Calculated properties

Crystal	Space group	Method	Remark	Formation energy [eV per atom]
YFeB2O6	R-3	r²SCAN+rVV10	not the ground state	-2.77
Ti2Pt2Cu2InAl	P-4m2	BEEF-vdW	-	-0.56
CdInGaSnAs4	I-4	DFT-PBEsol	-	-0.17
TaTi4C5	I4/m	DFT-r2SCAN	-	-1.04
Ti8Fe2ZnCd	I4/mmm	DFT-HSE06	-	-0.03
ordered Hg0.6Zn0.4Te	R3m	DFT-r2SCAN	-	-0.32
La2Ag2SiZn	P3m1	DFT-PBEsol	-	-0.41
Sr2Ca2Bi2S	I4/mmm	rev-vdW-DF2	-	-1.32
Pt5NiSi3	Amm2	MS-B86bl	doubtful: it includes the strain energy of another functional's geometry	-0.65
Zn2LaPtGa	I4mm	DFT-HSE06	doubtful: it includes the strain energy of another functional's geometry	-0.72
CsNaSn2O3	C2	MACE-MPA-0 (machine-learned potential)	-	-1.49
NbV2Si6	C222	DFT-PBEsol	-	-0.59
MgPt2Ni	Cmmm	MACE-MPA-0 (machine-learned potential)	-	-0.47
SrMgPd2Zn2	P-3m1	DFT-HSE06	-	-0.61
BaYSe2F	P4/mmm	rev-vdW-DF2	-	-2.62
RbAlPH	P63mc	PET-OMAD-S+D3(BJ) (machine-learned potential)	-	-0.49